DFT results

crystal	system	method	remark	ΔE_B(O 1s, initial state) with respect to the pristine-film O average [eV]	defect-induced initial-state shift in the O 1s binding energy of the same atom [eV]
am-InGaZnO4	O atom (bonded to 1 In and 3 Zn; 3.10 Å from the defect) at an O vacancy (charge 0; the missing O was bonded to 1 Ga and 3 Zn; nearest metals Zn at 1.7 Å, Zn at 1.8 Å, Ga at 1.8 Å, Zn at 2.6 Å and In at 3.4 Å)	r2SCAN	not checked against measurements; a learned potential made the glass; with the core hole its sign may differ	0.20	0.11